Calculated properties

## BeCa3N2O (P4/mmm)
MACE-MPA-0+D3(BJ) (machine-learned potential) results
elastic modulus C44: 38.09 GPa
Voigt-Reuss-Hill Poisson ratio ν_VRH: 0.262
polycrystalline P-wave velocity: 7.835 km/s
transverse wave speed cT in a polycrystalline solid: 4.450 km/s
Debye temperature (elastic): 609.5 K

## K3Rb3TeS2Se3 (R3), +1.5% [1-100] uniaxial strain, lateral dimensions fixed
PET-OMat-S (machine-learned potential) results
energy difference ΔE with respect to the unstrained lattice: 0.697 meV atom⁻¹
uniaxial stress (+ tensile, − compressive): 0.387 GPa

## Ru2YGeSi (I4mm), under biaxial strain of +3% in the (001) plane, other dimensions fixed
DFT-r2SCAN results
remark: without LO-TO splitting
highest optical phonon frequency at Γ: 360 1/cm

## VMnInF6 (P312)
DFT-r2SCAN results
remark: without LO-TO splitting
highest optical phonon frequency at Γ: 493 1/cm